Simulation summary

crystal & case & functional & remark & ⁷¹Ga quadrupolar coupling constant C_Q [MHz] & ηQ \\
\hline
amorphous form of InGaZnO4 & Ga atom (bonded to 4 O; 3.89 Å from the defect) at an O vacancy (charge 0; the missing O was bonded to 2 In and 1 Ga; nearest metals In at 1.9 Å, In at 1.9 Å, Ga at 3.0 Å, In at 3.1 Å and Ga at 3.5 Å) & DFT (r2SCAN) & such values missed their lab check; a learned potential made the glass & 15.4 & 0.80 \\